| Formula | Space group | Method | Remark | Alloy formation enthalpy from the Fm-3m parent compounds CoSi2 and CoSn2 [meV per atom] |
|---|---|---|---|---|
| cubic ordered CoSn1.5Si0.5 | Pn-3m | LDA | doubtful: the cell and its end members may not have kept one structure | 133.1 |